When a (110)-oriented surface of tetragonal FeNi₅ (P4/mmm) (film 5.2 angstroms in thickness) is calculated with SOGGA, the calculated band gap is 0.00 eV.

We ran DFT (r2SCAN) on a (110)-oriented surface of cubic TiRu₂Ge (Fm3̄m) (film 8.5 angstroms in thickness) and found that its calculated band gap is 0.00 eV.

When orthorhombic Ba₂Y₂Te₃SeH₂ (Fmmm) is calculated with hybrid DFT (HSE06), the calculated band gap is 1.69 eV.

We ran r²SCAN+rVV10 on a (001)-oriented surface of tetragonal NbNi₂ (I4/mmm) (film 11.7 angstroms in thickness) and found that its calculated band gap is 0.00 eV.